Formula, Space group, System, Theory, Lowest zone-centre optic mode frequency (negative when imaginary) [cm⁻¹]
C14H8S6, "P2_1/c, #14", at 1 GPa, r²SCAN+D3(BJ), 17.38
Au2Cu7Sn3, P3m1, -, SevenNet-0 (machine-learned potential), 24.39
Ni3PtCa2P4, "P-4m2, #115", -, PET-OMat-S (machine-learned potential), 78.35
HgCu5, "Cmmm, #65", -, DFT-HSE06, 80.22